Within HISS, antimony replacing selenium in a sheet of chromium selenide bromide (1-in-12 replacement) (remark: doubtful) is found to have an ionization energy of 6.69 eV.
Magnesium replacing tantalum in baddeleyite-type TaNO (1-in-8 replacement) was studied in HSE06, where its net magnetic moment of the simulation cell (spin only) equals 1 μ_B and its largest on-site spin moment equals 0.342 μ_B.
a (1 0 0)-oriented monoclinic TaAu5 surface (C2/m) (6.0 Å slab) was studied in GGA-PBEsol, where its surface formation energy equals 1.16 J/m^2.
Within GGA-PBEsol, a (0 1 0)-oriented orthorhombic Nb5Ge surface (Cmmm) (20.3 Å slab) is found to have a surface formation energy of 2.76 J/m^2.
The (010) surface of Ca3Al2Si2 (Immm) (11.1 Å film) was studied in r²SCAN+rVV10, where its surface formation energy equals 1.12 J/m^2.
A neutral antimony-site vacancy in hexagonal Hf3Zr3CoSb2 (P-62m) (27-atom supercell) was studied in PBEsol+DMFT, where its highest long-lived on-site d-electron moment in the paramagnetic (PM) phase equals 0.121 μ_B and its largest instantaneous d-shell magnetic moment equals 1.446 μ_B.
Within r²SCAN, a neutral titanium-site vacancy in hexagonal Ti2RhPtGa2 (P-6m2) (36-atom supercell) is found to have a density of electronic states g(E) within roughly 0.4 eV on either side of the Fermi level of 0.626 states/eV per atom.
tetragonal TiNi12 (I4/mmm) was studied in GGA-PBEsol, where its density of electronic states g(E) within roughly 0.4 eV on either side of the Fermi level equals 1.598 states/eV per atom, its electron spin polarization in an energy window around EF equals -38.86 % and its largest on-site spin moment equals 0.478 μ_B.
Within r²SCAN+D3(BJ), a (1 1 0)-oriented tetragonal ordered In0.5Al0.5P surface (I-42d) (8.0 Å slab) is found to have an ionization energy of 5.80 eV.
A slab cut parallel to the (100) plane of Ca2AlF8 (~13 Å thick, indexed on the ordered crystal's axes, outermost Ca replaced by Mg) was studied in HSE06, where its calculated energy band gap equals 0.00 eV.
Within r²SCAN-L, a neutral tantalum-site vacancy (11-fold site) in orthorhombic ordered Ta5Ge2.5Si0.5 (F222) (32-site supercell, all Δμ = 0 relative to the elemental phases) (remark: doubtful: it includes the strain energy of another functional's geometry) is found to have a defect formation energy of 2.08 eV.
Within GGA-PBEsol, tetragonal Ba2LaRh (P4/nmm) is found to have a calculated energy band gap of 0.00 eV.
Within r²SCAN, Pb8Mg2TeS5Se4 (Amm2) (remark: doubtful: the cell and its end members may not have kept one structure) is found to have a ΔE_mix vs. I4mm Pb4MgS3Se2 and I4mm Pb4MgTe3Se2 of 23.77 meV per atom.
Within r²SCAN, a neutral gold-site vacancy in tetragonal Mg3Pt2Au (P4/mmm) (54-atom supercell) (remark: doubtful) is found to have a density of electronic states g(E) within roughly 0.4 eV on either side of the Fermi level of 0.240 states/eV per atom.
Gold replacing manganese in orthorhombic MnAl6 (1-in-4 replacement) was studied in r²SCAN, where its cell length a equals 7.436 Å, its lattice constant b equals 6.500 Å, its lattice constant c equals 8.868 Å, its mean distance between the dopant and its 10 nearest neighbours equals 2.680 Å and its volumetric strain based on volume per atom equals 2.457 %.
tetragonal CuAgMnSiS4 (I-4) was studied in SevenNet-0 (machine-learned potential), where its B0 equals 64 GPa.
monoclinic BiSb2As5Te6 (Pm) was studied in HSE06, where its enthalpy of formation equals 0.00 eV per atom.
Within GGA-PBEsol, monoclinic ScBi3S6 (P21/m) is found to have a minimum interatomic distance of 2.632 Å.
Se substituting for O in LiNbO3-type ZnGeO3 (R3c) (1 in 24) was studied in HSE06, where its cell length a equals 5.089 Å, its lattice constant c equals 13.35 Å, its mean distance between the dopant and its 3 nearest neighbours equals 2.273 Å and its volumetric strain based on volume per atom equals 5.229 %.
rhombohedral SrCaPtAl (R3m) was studied in GGA-PBEsol, where its lowest Γ-point phonon frequency excluding acoustic modes (imaginary reported as negative) equals 78.07 cm^-1.
Within TASK, tellurium replacing iodine in a sheet of InPbClI2 (doped with 25% tellurium) is found to have a calculated E_LUMO − E_HOMO of 0.658 eV.
Experimentally, Co (β (HCP), P63/mmc) has a mean surface energy of 2.1 J/m². Within PET-OMat-S (machine-learned potential), the (0001) surface of hcp Co (P63/mmc) (17.9 Å film) is found to have a surface formation energy of 2.11 J/m^2.
The (001) surface of CaAgGe2 (Pnma) (11.1 Å film) was studied in MACE-MPA-0 (machine-learned potential), where its surface formation energy equals 0.45 J/m^2.
A neutral tin-site vacancy in rhombohedral CsRbSn2O3 (R-3m) (28-atom supercell) was studied in LDA (remark: doubtful: the moment doesn't fit the electron count, so bands are partly filled on this k-mesh), where its net magnetic moment of the simulation cell (spin only) equals 0.544 μ_B and its largest on-site spin moment equals 0.035 μ_B.